Crystal & Space group & System & Method & Remark & Result \\
\hline
Mg$_2$ZnO$_3$ & P4/nmm & -1.5% uniaxial deformation along [100] & ωB97X & - & computed E$_g$ 9.1 eV \\
CdMn$_4$Se$_4$Te & Cm & - & r²SCAN & not the ground state & magnetization M 2.0 Bohr magnetons per atom \\
Zn$_6$S$_5$Te & Cm & +1% uniaxial deformation along [010] & r2SCAN+D4 & - & strain energy 0.589 meV atom⁻¹; uniaxial tensile stress (negative in compression) 0.906 GPa \\
Rb2SeCl4I2 & I4/m & - & WC & doubtful & hole conductivity effective mass (directional harmonic mean) 1.373 m0 \\
Au$_3$PS$_4$ & P$\bar{4}$3m & - & r²SCAN & - & ΔE$_f$ 0.0 eV atom⁻¹ \\
InGaSTe & Pmn2$_1$ & - & PBEsol & - & CBM effective mass 0.24 m0 \\
GaAl$_4$AsSb$_4$ & R3m & - & PET-MAD-S 1.6 (machine-learned potential) & - & mean atomic volume 28 Å³/atom \\
ZnSnSbBi & R3m & - & LDA & - & Debye temperature (elastic) 173.3 K \\